Crystal; Symmetry; Functional; Remark; E_form [eV per atom]
nickel cadmium germanide (NiCdGe8); C222; LDA; doubtful: it includes the strain energy of another functional's geometry; 0.1